* CH2C adsorbate on Ir(211): rev-vdW-DF2 shortest adsorbate-to-substrate C–Ir bond distance 1.99 Å, d_C–C of the adsorbed species 1.42 Å, C–H bond distance in the adsorbate 1.09 Å
* chain-C6 adsorbed on Al/Ir-terminated IrAl(110), chain-C6: a chain of bare carbon atoms: rev-vdW-DF2 shortest adsorbate-to-substrate C–Ir bond distance 2.03 Å, shortest adsorbate-to-substrate C–Al bond distance 2.21 Å, d_max(C-C) within the adsorbate 1.35 Å
* SiICH2CHCH2/IrSi(011), Si-terminated, axes b < a < c: rev-vdW-DF2 shortest adsorbate-to-substrate C–Ir bond distance 2.19 Å, shortest adsorbate-to-substrate C–Si bond distance 1.92 Å, shortest adsorbate-to-substrate Si–Ir bond distance 2.33 Å, shortest adsorbate-to-substrate I–Si bond distance 2.83 Å, d_max(C-C) within the adsorbate 1.54 Å, C–Si bond distance in the adsorbate 1.90 Å